Calculated properties

Ta3Nb3Pt2 [R32] by PBEsol → reflectance at 589 nm 63.74 %, refractive index at a wavelength of 589 nm 4.169, k (589 nm) 4.391, refractive index at a wavelength of 193 nm 1.951, k (193 nm) 2.770
trigonal HfZr2SiC4 [P3m1, no. 156], Lu replacing Zr (Lu_Zr) (site 2 of 2), 12.5% Lu-doped by r2SCAN → reflectance at 589 nm 38.07 %, refractive index at a wavelength of 589 nm 3.955, k (589 nm) 0.996, refractive index at a wavelength of 193 nm 1.908, k (193 nm) 2.033